Calculated properties

Formula; Symmetry; System; measured; Theory; Remark; Largest spin moment on one atom [μB]
Gd2S3; Pnma; -; -; SCAN+rVV10; -; 6.853
Co₃Mn; No. 166; (0001) facet, d_slab = 3.9 Å; -; DFT-PBEsol; doubtful: the cells may be in different spin or electronic states, so their differences needn't come from the stated change; 3.472
CoSrGe₂; No. 166; (112̄0) facet, d_slab = 8.0 Å; -; vdW-DF-cx; doubtful; 0.069
RbMgMnCl6; C2; (100) surface, 9.8 Å film; -; hybrid DFT (HSE06); -; 3.846
FeNaFr₂Cl₆; No. 225; (110) facet, d_slab = 7.3 Å; -; DFT (r2SCAN); doubtful: the result may have an error that comes from the set-up or the analysis; 4.017
ZrGd₂O₅; No. 63; (001) facet, d_slab = 16.3 Å; -; hybrid DFT (HSE06); -; 6.912
UNa₂I₆; No. 148; 2D form, 1 layer thick; -; r²SCAN+D3(BJ); -; 2.088
AmRbCO₅; No. 194; -; -; LDA+U; -; 3.407
double perovskite OsFeCa₂O₆; -; -; -; DFT-PBEsol; doubtful; 3.556
FeSO₄; No. 31; -; FeSO4 (CrVO4 type, Cmcm): ordered moment = 4.1 μB (for Fe); DFT (r2SCAN); not the ground state; 3.556
NiCdCs₂F₆; No. 225; -; -; AM05; not the ground state; 1.634
NiK₂Br₅; No. 123; -; -; hybrid DFT (HSE06); doubtful; 1.280